{"formula": "diamond cubic Si", "case": "Sn-Te pair (SnSi–TeSi), charge 0, atom: Si with 3 Si at 2.33 to 2.34 Å and 1 Te at 2.63 Å, 2.6 Å from the defect", "xc": "r2SCAN ΔSCF", "remark": "such values missed their lab check; one k-point can split like atoms by about 0.3 eV; the frozen core may make Si's shifts 10 to 20% too large", "Si 2p initial-state CLS vs. defect-free bulk [eV]": 0.62}
{"formula": "diamond-cubic Ge", "sg": "Fd-3m", "case": "N on Ge's site next to Si on Ge's site, at the measured lattice, charge +1, atom: Si with 1 N at 1.91 Å and 3 Ge at 2.47 Å, part of the defect", "xc": "r2SCAN ΔSCF", "remark": "such values missed their lab check; one k-point can split like atoms by about 0.3 eV; the frozen core may make Si's shifts 10 to 20% too large", "initial-state contribution to the Si 2p core-level shift relative to substitutional Si on the Ge site in charge state 0 [eV]": 1.01}